Computed values

[DFT-PBE] Bi, (11-20)-oriented slab, with a thickness of about 9 Å: electron work function = 4.1 eV
[PBE0@PBE] HfZrS4 [C2/m], two-dimensional (2D) nanosheet, 1 layer thick: calculated energy band gap = 2.8 eV
[DFT-r2SCAN] Mg2Cd2Se3Te [Pmm2], neutral O interstitial, 32-atom cell, from the pure elements: ΔE_f = -1.2 eV
[DFT-PBE] zinc-blende InN, neutral V_{N} defect, 32-atom host supercell: calculated largest E_g near the Fermi energy = 1.053 eV, calculated E_LUMO − E_HOMO = 0.000 eV [lab value: undoped InN (zincblende, F-43m): band gap = 0.61 eV (direct)]
[DFT-PBE] (110) TaTi surface [Pm-3m], t_film = 4.6 Å: mean nearest-neighbor separation = 2.611 Å, z_max − z_min of the slab's atomic positions = 2.372 Å, shortest interatomic distance = 2.611 Å
[DFT-PBE] ScInN2 [P3m1]: ε_∞ (isotropic average) = 6.821
[DFT-PBEsol] willemite-II Si3N4, Ga_{Si} defect, 1 out of 12: calculated largest E_g near the Fermi energy = 3.797 eV, calculated E_LUMO − E_HOMO = 0.000 eV [lab value: undoped Si3N4 (amorphous): band gap = 5.0 eV (298 K)]
[DFT-r2SCAN] (11-20) alpha-GeTe surface [R3m], t_film = 12.5 Å: IP = 4.8 eV